Simulation summary

ωB97M-V/SMD//B3LYP-D4 gives the aqueous oxidation of the Si-Si bond of SiH(OH)2-SiH3 (a cluster model of silicon) by H2SO5 (3 further explicit waters, etchant at 1 mol/L, its parts already together, one-step oxidation) (remark: this method missed its lab check) an activation free energy at 25 °C (largest rise from the reactants or any earlier minimum) of 80.8 kJ mol⁻¹ and a decadic logarithm of the Eyring–Polanyi rate per bond in s⁻¹ at 25 °C with the pre-formed etchant complex at 1 mol dm⁻³ of -1.4.